Formula	Symmetry	Case	Functional	Result	experiment
GaAlAsSb	Pmm2, #25	-	DFT-PBE	lowest zone-center optical phonon frequency (negative if imaginary) 68.83 cm^-1	-
tetragonal SrC2	I4/mmm	+3% uniaxial strain along [001]	PET-OMat-S (machine-learned potential)	lowest zone-center optical phonon frequency (negative if imaginary) 175.9 cm^-1	-
1T-TiS2	P-3m1	+2% biaxial strain in the (0001) plane, other dimensions held	rev-vdW-DF2	lowest zone-center optical phonon frequency (negative if imaginary) 127.4 cm^-1	-
Zr2Ni	I4/mcm	at 6 GPa	PET-OMAD-S (machine-learned potential)	lowest zone-center optical phonon frequency (negative if imaginary) 109.8 cm^-1	-
LiPbBi	F-43m, #216	-	DFT (LDA)	lowest zone-center optical phonon frequency (negative if imaginary) 90.73 cm^-1	-
hcp Ru	-	(10-10) biaxial strain, ε = +3%	PET-OMAD-S (machine-learned potential)	lowest zone-center optical phonon frequency (negative if imaginary) 160.8 cm^-1	-
Rb₂BaZnF₆	P4/mmm, #123	-	DFT (LDA)	lowest zone-center optical phonon frequency (negative if imaginary) -172.1 cm^-1	-
rock-salt PbTe	Fm-3m, #225	(001) biaxial strain, ε = -1%	DFT-PBEsol	lowest zone-center optical phonon frequency (negative if imaginary) 43.47 cm^-1	-
MoSe₂	-	sheet, +3% in-plane biaxial strain	DFT-PBE	lowest zone-center optical phonon frequency (negative if imaginary) 157.4 cm^-1	-
TiO2	Pbcn	on the lattice of GeO2	DFT-PBEsol	lowest zone-center optical phonon frequency (negative if imaginary) 164.6 cm^-1; average ε∞ 7.466; orientationally averaged refractive index in the long-wavelength limit 2.732	unstrained TiO2 (phase not stated): refractive index 2.9 (at 488 nm, 298 K); unstrained TiO2 (rutile, P42/mnm): electronic permittivity 7.37 (weighted mean over directions)
cubic perovskite CsCdF3	Pm-3m	+2% uniaxial strain along [110], other dimensions held	PET-MAD-S 1.6+D3(BJ) (machine-learned potential)	lowest zone-center optical phonon frequency (negative if imaginary) 77.66 cm^-1	-
white tin (Sn)	-	uniaxial [110] strain of -2.4%, laterally clamped	GFN1-xTB (tight binding)	lowest zone-center optical phonon frequency (negative if imaginary) -53.56 cm^-1	-
SiAl₂	P-3m1, #164	-	SevenNet-l3i5 (machine-learned potential)	lowest zone-center optical phonon frequency (negative if imaginary) 75.30 cm^-1	-
WC-type WN	-	uniaxial strain ε = +2.4% along [1-100]	DFT-PBE	lowest zone-center optical phonon frequency (negative if imaginary) 429.7 cm^-1	-
BiSbS₃	R3m, #160	-	PBE+D3(BJ)	lowest zone-center optical phonon frequency (negative if imaginary) 49.44 cm^-1	-
HfNI	-	sheet	PET-OMat-S+D3(BJ) (machine-learned potential)	lowest zone-center optical phonon frequency (negative if imaginary) 61.07 cm^-1	-